Computed values

PBEsol ΔSCF on r²SCAN+rVV10 geometries gives a surface Zn atom (bonded to 2 F and 3 O; 1.3 Å below the adsorbate-free surface's top heavy atom) beside reacted XeF2 (split into FXe (on O) and F (on Zn)) on fluorinated wurtzite ZnO(10-10) (F coverage 11.9 nm⁻²) (θ = 0.75 nm⁻²) (remark: its lab check passed, but had no case like this; the surface is metastable, as it has a lower form; its calibration, in a metal, may not carry over; other products may be lower) a Zn 2p3/2 binding energy (referenced to the vacuum level of the adsorbate-free surface, calibrated to one measured line) of 1028.13 eV.